First-principles data

Al4AsGa2N5 in Cm, No. 8, neutral N vacancy (site 3 of 5), 24 atoms per supercell, pure elements as reference by DFT (LDA) (remark: doubtful: it includes the strain energy of another functional's geometry) => defect formation energy 2.8 eV
AuCTi3 in Cmcm, No. 63, neutral Au vacancy, 30 atoms per supercell, pure elements as reference by DFT-HSE06 (remark: doubtful: it includes the strain energy of another functional's geometry) => defect formation energy 2.7 eV
B2CoMn in Pmc21, No. 26, neutral B vacancy (site 1 of 2), 32 atoms per supercell, pure elements as reference by r2SCAN+rVV10 (remark: doubtful: it includes the strain energy of another functional's geometry) => defect formation energy 0.9 eV
GaHf4N2Zn in P-6m2, No. 187, neutral Zn vacancy, 32 atoms per supercell, pure elements as reference by r2SCAN+SOC (remark: doubtful: it includes the strain energy of another functional's geometry) => defect formation energy 2.5 eV